First-principles data

Q: What does r²SCAN give for YRh2Sn [P4/mmm]?
A: The electronic density of states near the Fermi level (within about 0.4 eV) is 0.575 states/eV per atom.

Task: estimate the HSEsol result for ZrMo3S7Cl [P1] (far pair).
Answer: electronic density of states near the Fermi level (within about 0.4 eV) 0.211 states/eV per atom

Task: estimate the GGA-PBEsol result for BaPdAg2In4 [R-3m, no. 166].
Answer: electronic density of states near the Fermi level (within about 0.4 eV) 0.414 states/eV per atom

Q: What does r²SCAN give for a P_O center (site 1 of 5) in Sr4Ti4O11 [Pmm2, no. 25] (sublattice concentration 1/22)?
A: The electronic density of states near the Fermi level (within about 0.4 eV) is 0.259 states/eV per atom, the spin polarization around the Fermi energy is 55.94 %, the total spin moment per cell is 2.989 μB and the maximum atom-resolved spin moment is 0.533 μB.

Q: What does GGA-PBEsol give for a neutral V_Ta center in Ta3Ni [Pm-3n, no. 223] (32-atom simulation cell)?
A: The electronic density of states near the Fermi level (within about 0.4 eV) is 0.883 states/eV per atom.

Q: What does HSE give for a neutral Mg_In center in Mg3La3AuIn2 [P31m, no. 157] (27-atom simulation cell)?
A: The electronic density of states near the Fermi level (within about 0.4 eV) is 0.705 states/eV per atom.

Task: estimate the LDA result for a neutral As_i center in LaY3As4 [Cmmm, no. 65] (48-atom simulation cell).
Answer: electronic density of states near the Fermi level (within about 0.4 eV) 0.165 states/eV per atom

Task: estimate the r²SCAN result for a neutral Al_Ge center in Y3PtAl3Ge2 [P-62m, no. 189] (27-atom simulation cell).
Answer: electronic density of states near the Fermi level (within about 0.4 eV) 0.358 states/eV per atom

Task: estimate the vdW-DF-C09 result for TaMo3Se8 [P-6m2, no. 187].
Answer: electronic density of states near the Fermi level (within about 0.4 eV) 0.209 states/eV per atom

Task: estimate the r²SCAN result for a neutral Zr_Pt center (next to 6 Al and 3 Zr) in ZrPtAl [P-62c, no. 190] (36-atom simulation cell) (remark: doubtful: the average over energy may be far from the value at the Fermi level itself, and can even change the other way).
Answer: electronic density of states near the Fermi level (within about 0.4 eV) 0.478 states/eV per atom

Task: estimate the HSEsol result for A15 Nb3Pt [Pm-3n].
Answer: electronic density of states near the Fermi level (within about 0.4 eV) 0.857 states/eV per atom

Q: What does r²SCAN give for a Cu_Mn center in Na2MnTiS4 [P2/m, no. 10] (sublattice concentration 1/4)?
A: The electronic density of states near the Fermi level (within about 0.4 eV) is 0.242 states/eV per atom, the spin polarization around the Fermi energy is 23.74 %, the total spin moment per cell is 3.864 μB and the maximum atom-resolved spin moment is 4.267 μB.